DFT results

Q: What does r²SCAN give for an extra Co atom in amorphous SiO2 (charge +3, mean over cells' lowest sites) (remark: this method missed its lab check; a learned potential made the glass; charge or spin leaves the guest in some cells)?
A: The nearest-neighbour distance from Co is 1.85 Å.

Task: estimate the rev-vdW-DF2 result for an interstitial Se atom located within the sheet of suspended monolayer GaSe (remark: such values missed their lab check).
Answer: transition level ε(2+/+) measured from the VBM -0.77 eV, transition level ε(2+/+) measured down from the CBM 2.64 eV, vacuum-referenced (+2/+1) charge transition level -6.79 eV, transition level ε(+/0) measured from the VBM -0.25 eV, transition level ε(+/0) measured down from the CBM 2.11 eV and vacuum-referenced (+1/0) charge transition level -6.27 eV

Task: estimate the PBE0-D3(BJ)//ωB97X-D3(BJ) result for the gas-phase dissociative electron attachment e⁻ + NEtMe2 → NEtMe⁻ + CH3 (parent molecule: ethyldimethylamine) (remark: not checked against measurements).
Answer: thermochemical onset at 0 K 2.62 eV

Task: estimate the optB88-vdW//r2SCAN+rVV10 result for the reaction [C2H3O2]* + RuCpEt(CO)2 → [C2H3O2]Ru(C5H5)Et(CO)* + CO (RuCpEt(CO)2 = dicarbonyl(cyclopentadienyl)(ethyl)ruthenium) at a full inhibitor layer of acetic acid (bound by AcOH + NH2* → C2H3O2* + NH3; 4.3 per nm²), less one molecule per cell, on amorphous Si3N4 with 4.3 NH2 and 4.3 NH per nm² (1.16 nm² cell) (remark: not checked against measurements; its edge-sharing tetrahedra may be unusually reactive; one patch of a glass that a learned potential made; the slab has a lower form).
Answer: reaction energy before product desorption, relative to the separated reactants 0.85 eV and overall energy change of reaction from isolated reactants to isolated products 1.18 eV

Task: estimate the harmonic transition-state theory on RPBE//rev-vdW-DF2 result for SiCl* → Cl* + Si* on Ru(0001).
Answer: log10(k$_f$/s⁻¹) at 200 °C 4.6, log10(k$_f$/s⁻¹) at 300 °C 6.0, log10(k$_f$/s⁻¹) at 400 °C 6.9 and log10 of the reverse rate constant in s⁻¹ at 300 °C, per site at unit coverages 7.1

Q: What does PBE0-D3(BJ)/SMD//B3LYP-D4 give for the Si-Si bond-breaking attack of HF$_2$⁻(aq) on the Si(OH)$_3$-SiH$_3$ cluster model of silicon (4 further explicit waters, etchant at 1 mol/L, associative path) (remark: this method missed its lab check)?
A: The maximum Gibbs energy rise from the reactants or any minimum to a later transition state at 25 °C is 50.7 kJ mol⁻¹ and the log10 k (Eyring, per bond, k in s⁻¹, 25 °C, 1 M etchant) is 3.9.

Task: estimate the LAK on r2SCAN geometries result for an O atom (bonded to 4 Zn; 2.82 Å from the defect) at an O vacancy (charge 0; the missing O was bonded to 1 In and 3 Zn; nearest metals Zn at 1.5 Å, Zn at 1.7 Å, Zn at 1.7 Å, Zn at 2.7 Å and In at 3.0 Å) in amorphous InZnO_x (In/Zn = 1/1) (remark: such values missed their lab check; a learned potential made the glass; it may ionize in a larger cell; includes a lasting rearrangement of the glass).
Answer: ¹⁷O quadrupolar coupling constant C_Q -1.93 MHz

Task: estimate the r²SCAN result for Ga-site Ag in InGaZnO$_4$ (P2/m, monoclinic) (with its cations ordered, net spin 1 μB at charge -1 and 0 μB at charge -2) (remark: one charge would lose its carrier to a band; this method missed its lab check).
Answer: transition level ε(-/2-) measured from the VBM 1.96 eV and transition level ε(-/2-) measured down from the CBM -0.17 eV